Computed values

According to r2SCAN+SOC, La substituting for Ba (site 2 of 2) in Ba2SiTe4 (P21/m) (1 in 8) has a ΔE$_{sub}$ of 1.18 eV.

According to WC, manganese replacing vanadium (Mn$_\text{V}$) in Ta$_{2}$NbVN$_{4}$ (P$\bar{6}$m2, no. 187) (1 in 4) (remark: doubtful: it includes the strain energy of another functional's geometry) has a ΔE$_{sub}$ of 2.45 eV.

At the GGA-PBEsol level, lead replacing antimony (PbSb) (4-fold site) in BaPd$_{2}$Sb$_{2}$ (P4/nmm, no. 129) (1 in 12) (remark: doubtful: it relaxed to a cell whose proportions differ from the given one's by over 8%) shows a ΔE$_{sub}$ of 0.56 eV.

At the PET-OMat-S (machine-learned potential) level, hafnium replacing titanium (HfTi) in cubic TiS$_{2}$ (1 in 16) shows a ΔE$_{sub}$ of -0.83 eV.

According to HSE, germanium replacing carbon (GeC) in B$_{6}$C (R$\bar{3}$m, no. 166) (1 in 8) (remark: doubtful: it includes the strain energy of another functional's geometry) has a ΔE$_{sub}$ of 1.58 eV.

At the optB88-vdW level, titanium replacing niobium (TiNb) in ordered Ta$_{2.5}$Nb$_{0.5}$Rh (P$\bar{4}$m2, no. 115) (1 in 4) (remark: doubtful: it includes the strain energy of another functional's geometry) shows a ΔE$_{sub}$ of -0.41 eV.

According to GGA-PBEsol, silver replacing copper (AgCu) (site 1 of 2) in Cu$_{3}$Si (Pmmn, no. 59) (1 in 24) has a ΔE$_{sub}$ of 0.73 eV.

According to GGA-PBEsol, sulfur replacing antimony (SSb) (8-fold site) in RbSb (P2$_{1}$/c, no. 14) (1 in 16) has a ΔE$_{sub}$ of -0.43 eV.

At the vdW-DF2 level, tellurium replacing bismuth (TeBi) in trirutile MgBi$_{2}$O$_{6}$ (1 in 8) (remark: doubtful: it includes the strain energy of another functional's geometry) shows a ΔE$_{sub}$ of -1.08 eV.

At the PET-OMat-S (machine-learned potential) level, gold replacing zinc (AuZn) in AgZn$_{2}$InTe$_{4}$ (I$\bar{4}$2m, no. 121) (1 in 8) shows a ΔE$_{sub}$ of 0.98 eV.

According to HSE, oxygen replacing nitrogen (ON) (next to 1 Al) in In$_{3}$AlN$_{3}$P (P3m1, no. 156) (1 in 12) has a ΔE$_{sub}$ of -1.96 eV.

At the r2SCAN+SOC level, indium replacing niobium (InNb) in L12 NbRu$_{3}$ (1 in 8) (remark: doubtful) shows a ΔE$_{sub}$ of 2.03 eV.

According to HSE, tungsten replacing tin (WSn) in cubic SnO$_{2}$ (Pa$\bar{3}$, no. 205) (1 in 8) has a ΔE$_{sub}$ of 0.48 eV.

At the MACE-MPA-0 (machine-learned potential) level, sulfur replacing nitrogen (SN) in Hf$_{3}$Zn$_{3}$N (Fd$\bar{3}$m, no. 227) (1 in 4) shows a ΔE$_{sub}$ of 1.51 eV.

At the HSE level, gallium replacing aluminum (GaAl) in HfRhPtAl (I$\bar{4}$m2, no. 119) (1 in 8) shows a ΔE$_{sub}$ of 0.38 eV.

At the PET-OMat-S (machine-learned potential) level, rubidium replacing barium (RbBa) in double perovskite Ba$_{2}$HoNbO$_{6}$ (1 in 8) shows a ΔE$_{sub}$ of 3.40 eV.

At the MS-PBEl level, Ge substituting for C (next to 1 Ti and 3 W) in WTiSiC3 (P3m1) (1 in 12) (remark: doubtful: it includes the strain energy of another functional's geometry) shows a ΔE$_{sub}$ of 1.18 eV.

According to PET-OMat-S (machine-learned potential), mercury replacing zinc (HgZn) in Fe$_{2}$ZnAl (I4/mmm, no. 139) (1 in 9) has a ΔE$_{sub}$ of 1.35 eV.

According to BEEF-vdW, lutetium replacing manganese (LuMn) in Heusler Co$_{2}$MnGa (1 in 8) (remark: doubtful: it includes the strain energy of another functional's geometry) has a ΔE$_{sub}$ of 0.38 eV.

At the HSE level, tin replacing lead (SnPb) in La$_{2}$Pd$_{2}$Pb (P4/mbm, no. 127) (1 in 6) (remark: doubtful: it includes the strain energy of another functional's geometry) shows a ΔE$_{sub}$ of -0.26 eV.

At the WC level, Sc substituting for Ca in CaMgNiGe2 (I-4m2) (1 in 5) (remark: doubtful: it includes the strain energy of another functional's geometry) shows a ΔE$_{sub}$ of 0.03 eV.

At the vdW-DF2 level, hafnium replacing titanium (HfTi) (next to 12 Co, 2 Ta and 2 Ti) in Ti$_{2}$TaMoCo$_{8}$ (Pmm2, no. 25) (1 in 4) (remark: doubtful: it includes the strain energy of another functional's geometry) shows a ΔE$_{sub}$ of -0.23 eV.

According to HSE, zinc replacing vanadium (Zn$_\text{V}$) in D022 VAl$_{3}$ (1 in 9) has a ΔE$_{sub}$ of 2.83 eV.

According to GGA-PBEsol, phosphorus replacing nitrogen (PN) (site 3 of 5) in Hf$_{3}$Nb$_{4}$C$_{2}$N$_{5}$ (P1, no. 1) (1 in 10) (remark: doubtful: two programs disagree under PBEsol) has a ΔE$_{sub}$ of 3.36 eV.

At the OFR2 level, zinc replacing aluminum (ZnAl) in GaAl$_{2}$BP$_{4}$ (Amm2, no. 38) (1 in 8) (remark: doubtful: it includes the strain energy of another functional's geometry) shows a ΔE$_{sub}$ of 1.22 eV.

According to vdW-DF3-opt2, Bi on the Ir site in A15 IrNb₃ (1 in 8) has a ΔE$_{sub}$ of 2.44 eV.

According to r²SCAN, platinum replacing titanium (PtTi) (12-fold site) in Ti$_{5}$Te$_{4}$ (I4/m, no. 87) (1 in 15) has a ΔE$_{sub}$ of -0.08 eV.

At the HSE level, La substituting for Y in Y2MnIr4Si3 (P-4m2) (1 in 8) (remark: not the ground state; doubtful: the cell isn't fully relaxed) shows a ΔE$_{sub}$ of 0.21 eV.

At the GGA-PBEsol level, cadmium replacing silver (CdAg) (16-fold site) in Au$_{7}$Ag$_{6}$ (R$\bar{3}$m, no. 166) (1 in 24) shows a ΔE$_{sub}$ of -0.41 eV.

At the PET-MAD-S 1.6 (machine-learned potential) level, zirconium replacing titanium (ZrTi) in MoSi2-type Ti$_{2}$Pd (I4/mmm, no. 139) (1 in 18) shows a ΔE$_{sub}$ of 0.18 eV.

According to TM, Pb substituting for In in Ni2AuIn2 (P4/mbm) (1 in 12) (remark: doubtful: it includes the strain energy of another functional's geometry) has a ΔE$_{sub}$ of 0.68 eV.

According to r2SCAN+SOC, zinc replacing gallium (ZnGa) in Hf$_{2}$GaC (P6$_{3}$/mmc, no. 194) (1 in 8) (remark: doubtful: it includes the strain energy of another functional's geometry) has a ΔE$_{sub}$ of 0.95 eV.